gas-phase reaction Li(tfac) → Li + tfac, tfac: trifluoroacetylacetonato by PBE0-D3(BJ) → Li-O bond distance to the departing ligand in the reactant complex 1.781 Å, total Mayer-Wiberg bond order to the leaving ligand 0.25, q_Bader(leaving ligand) in the reactant -0.92 e, De to unrelaxed fragments 540 kJ mol⁻¹